- PbSiO3 in Pm-3m: PBEsol computed band gap Eg 1.56 eV
- TaYBr₇Cl in P1, +2.4% biaxial strain in the (100) plane, other dimensions held: HSE06 computed band gap Eg 2.41 eV